three-step thermal ALD of Mo on the Mo(110) surface with sequential MoOCl3, HI and H2 exposures, doses: 10 Pa for 2 s then 100 Pa for 10 s then 100 Pa for 10 s, with 5 s purges
functional: a mean-field microkinetic model on RPBE//rev-vdW-DF2 (worse than guessing on published processes)
remark: this model missed its lab check; saturation is unsure, as dense layers rebuild the surface; etching; that may be false, as this functional puts deposition too far uphill; etching may be this functional's error
net Mo growth per cycle at 400 °C: -1.6 atoms/nm²